Nd3B2N4 (Immm, no. 71), (101) facet by r2SCAN meta-GGA -> work function 2.65 eV
Ag8Cd3Ge4TaTe12Se4 (Cm, no. 8) by r2SCAN+rVV10 -> net moment 0.00 μB per atom
HgCu2SiS4 (I-42m, no. 121) by r2SCAN+rVV10 -> shear modulus 30 GPa, Young's modulus 80 GPa
InZnNd (P6_3/mmc, no. 194) by r2SCAN meta-GGA (remark: 4f moments left out) -> net moment 0.00 μB per atom